Computed values

At the DFT-PBE level, fluorite-type NiSi2 (+2% biaxial strain in the (111) plane, other dimensions held) shows a mean NN distance of 2.373 Å, a d_min(Ni–first shell) of 2.373 Å and a maximum first-shell bond length around nickel of 2.394 Å.

According to DFT-PBE, Sn2SiGeO8 (Immm) (+3% biaxial strain in the (001) plane, other dimensions held) has a mean NN distance of 1.926 Å, a d_min(Ge–first shell) of 1.914 Å and a maximum first-shell bond length around germanium of 2.035 Å.